Computed values

Task: estimate the r2SCAN+SOC result for WTa₃HfC₅(110) surface in No. 107 (8.9 Å thick film).
Answer: work function Φ 3.5 eV

Q: What does r2SCAN+SOC give for PtIr(100) surface in No. 129 (5.5 Å thick film)?
A: The work function Φ is 5.6 eV.

Q: What does r2SCAN+rVV10 give for CoV₁₀(001) surface in No. 12 (11.1 Å thick film)?
A: The work function Φ is 4.0 eV.

Q: What does HSE06 give for the (001) surface of IrAl3 in Cmcm (12.7 Å film)?
A: The work function Φ is 4.3 eV.

Task: estimate the LDA result for PtNbSi(001) surface in No. 62 (3.7 Å thick film).
Answer: work function Φ 4.3 eV

Task: estimate the HISS result for a thin film exposing the (100) face of AgBaSb (approximately 7 Å thick, indexed in the ordered unit cell, with Au on the outermost Ag sites) (remark: doubtful: this k-mesh is coarse for a metal).
Answer: work function Φ 3.4 eV

Task: estimate the r2SCAN result for InCuAu(001) surface in No. 139 (6.8 Å thick film).
Answer: work function Φ 4.3 eV

Q: What does HSE06 give for a Se_Sb⁰ center (site 3 of 4) in a sheet of Bi₂Sb₄SeTe₈ (simulation box of 30 atoms) (remark: doubtful: a missing or small moment may come from starting with too little spin, or none)?
A: The work function Φ is 5.2 eV.